Computed values

compound & symmetry & functional & remark & transverse elastic wave velocity in the polycrystal [km/s] & elastic-constant Debye temperature T$_D$ [K] \\
\hline
GaInS$_2$ & C2/c, monoclinic & DFT (PBEsol) & - & 1.562 & 181.9 \\
Na2Au2Ba2TeSe3 & P1 & DFT (PBEsol) & - & 1.338 & 143.4 \\
Cu$_3$K$_2$RbCl$_6$ & C2/m, monoclinic & DFT (PBEsol) & - & 0.800 & 81.59 \\
Al2TaNbO8 & Imm2 & PBEsol0+SOC & - & 4.554 & 699.0 \\
HgSb$_2$S$_2$Cl$_2$ & C2/m, monoclinic & DFT (PBEsol) & - & 1.268 & 141.5 \\
Bi$_3$In$_4$P & P-43m, cubic & PET-OMAD-S (machine-learned potential) & - & 1.426 & 146.8 \\
Zn4Se2STe & I-42m & DFT (PBEsol) & - & 2.335 & 274.1 \\
Al$_6$Mg$_2$CaC$_6$ & P-31m, trigonal & PET-MAD-S 1.6 (machine-learned potential) & - & 5.762 & 826.0 \\
HfNb2V3N6 & P312 & DFT (PBEsol) & - & 4.795 & 739.8 \\
Pt$_3$AgYb$_4$Sb$_4$ & P-43m, cubic & PET-OMat-S (machine-learned potential) & - & 1.832 & 212.3 \\
AlCaSiN$_3$ & P2$_1$, monoclinic & DFT (PBEsol) & - & 5.338 & 779.9 \\
Ca2PtO4 & Cmmm & DFT (PBEsol) & - & 3.021 & 414.1 \\
Sn$_5$Ge$_4$Si & I-4, tetragonal & MACE-MPA-0 (machine-learned potential) & - & 1.972 & 216.3 \\
HgIn2TeSe3 & Cm & PET-OMAD-S (machine-learned potential) & - & 1.543 & 165.0 \\
PbSiS2Se2 & C2 & r2SCAN meta-GGA & - & 1.498 & 161.9 \\
TaSnSbO$_6$ & C2, monoclinic & MACE-MPA-0 (machine-learned potential) & - & 2.958 & 409.5 \\
Ag$_3$Co$_4$Ti & I4/mmm, tetragonal & r2SCAN meta-GGA & doubtful & 2.519 & 348.0 \\
ZnMgCdSSe$_2$ & Cc, monoclinic & PET-MAD-S 1.6+D3(BJ) (machine-learned potential) & - & 2.155 & 249.1 \\
BaCaMo$_2$O$_8$ & I-4 & PET-OMat-S (machine-learned potential) & - & 2.282 & 305.8 \\
Na$_3$K$_2$H$_5$ & C2/m, monoclinic & DFT (PBEsol) & - & 3.074 & 392.5 \\
MgCaSr$_2$O$_4$ & Cmmm, orthorhombic & DFT (PBEsol) & - & 3.740 & 506.5 \\
PbSrBa$_2$Te$_4$ & P2/m, monoclinic & DFT (PBEsol) & - & 1.815 & 178.5 \\
Ni$_2$CoFe$_6$Si$_3$ & Imm2, orthorhombic & SevenNet-0 (machine-learned potential) & - & 2.265 & 342.3 \\
BaCo2Sb2 & I4/mmm & DFT (PBEsol) & - & 2.052 & 243.6 \\